Simulation summary

When AlB2-type vanadium diboride in P6/mmm is calculated with r²SCAN+rVV10, the elastic constant C33 is 520 GPa, the elastic constant C44 is 239 GPa and the elastic constant C66 is 300 GPa.